Calculated properties

SevenNet-l3i5 (machine-learned potential) gives YAuOTe (Cmme, #67) a formation enthalpy of -1.81 eV/atom.

HSE06 predicts that PbCd3S4 (Pm, #6) has a V/N of 27.6 Å³/atom.

r²SCAN+rVV10 predicts that RhC4N2H4Br2 (Cmmm, #65) (remark: doubtful) has a lattice constant c of 3.819 Å.

MS0 gives Au8Sn3 (C2/m) an electronic density of states near the Fermi level (within about 0.4 eV) of 0.322 states/eV per atom.

HSEsol predicts that ZrSn2Se6 (P-31c, #163) has a computed min. direct gap of 0.991 eV.

PBEsol predicts that RbTe (Pbam, #55) (uniaxial [100] strain of +0.8%) has a V/N of 38.1 Å³/atom.

PBEsol predicts that ZrAuSn (P63mc, #186) has a V/N of 20.3 Å³/atom.

PET-OMat-S (machine-learned potential) predicts that PtTi (P213, #198) has a bulk modulus of 160 GPa.

HSE06 predicts that Ag3PO4 (P-43n) (+2.25% biaxial strain in the (001) plane, other dimensions held) has a computed min. direct gap of 1.883 eV, a median optical transition energy E_med of 10.37 eV, an E_strained − E_unstrained of 6.294 meV per atom and a mean biaxial stress (tension positive) of 3.339 GPa.

r2SCAN gives Sc2NiVO6 (R3, #146) an electronic density of states near the Fermi level (within about 0.2 eV) of 0.424 states/eV per atom and a spin polarisation near the Fermi level of 100 %.

PBEsol gives Cs2MgSnSe4 (I-42m, #121) a V/N of 32.0 Å³/atom.

PBEsol+DMFT gives Ta2CrAg (P4/mmm, #123) a largest lasting magnetic moment of any d shell in the paramagnetic regime of 0.113 Bohr magnetons, a max. d-shell μ_inst of 1.747 Bohr magnetons and a quasiparticle mass enhancement of 1.051.

r2SCAN gives La3CeCu2O8 (Amm2, #38) (pressure: 6 GPa) a magnetic moment per atom of 0.01 μ_B/atom.

HSE06 predicts that α-zinc pyrovanadate (pressure: 1.5 GPa) has a computed min. direct gap of 4.048 eV.

AK13 gives CdGa4As4Se (R3m, #160) a hole effective mass (harmonic mean over directions) of 0.190 mₑ.

TASK gives normal spinel magnesium aluminate (-1% biaxial strain parallel to (110)) a me* of 0.43 mₑ.

r2SCAN predicts that Ag6Cu (C2/m, #12) (strained +3.6% in shear between [100] and [010]) (remark: doubtful) has an electronic density of states near the Fermi level (within about 0.2 eV) of 0.242 states/eV per atom.

PBEsol gives Hf3ZrCN2 (R3m, #160) (uniaxial [11-20] strain of +4.5%) an avg. transverse strain εT of -1.036 %.

HSE06 gives Be4Mg2SeTe5 (Cm, #8) a computed min. direct gap of 3.017 eV.

GAM gives Ba2SrIrSe6 (Fm-3m, #225) a V/N of 31.7 Å³/atom.

LDA gives RbTaI6 (R-3m, #166) (remark: doubtful: the result may owe much to the strain of another method's geometry) a computed min. direct gap of 1.173 eV.

r²SCAN+SOC gives LuNb2Al4 (I4/mmm, #139) an electronic density of states near the Fermi level (within about 0.2 eV) of 0.425 states/eV per atom.

HSE06 gives Au2CdGeS4 (Pmn21) a computed min. direct gap of 2.314 eV.

LDA predicts that Cd4HgS4Te (Imm2, #44) (remark: doubtful: it includes the strain energy of another functional's geometry) has a formation enthalpy of -0.49 eV/atom.